1. transition state of the gas-phase protolysis Pt(acac)2 + (CH3)2NNH2 → Pt(CH3N(CH3)NH)(acac) + Hacac, singlet path; Hacac: acetylacetone (enol), acac: acetylacetonate: ωB97X-D3(BJ) Pt-O distance (breaking bond) 2.03 Å, Pt-O Mayer bond order (breaking bond) 0.46, H-N distance (breaking bond) 2.09 Å, H-N Mayer bond order (breaking bond) 0.05, Pt-N distance (forming bond) 2.00 Å, Pt-N Mayer bond order (forming bond) 0.93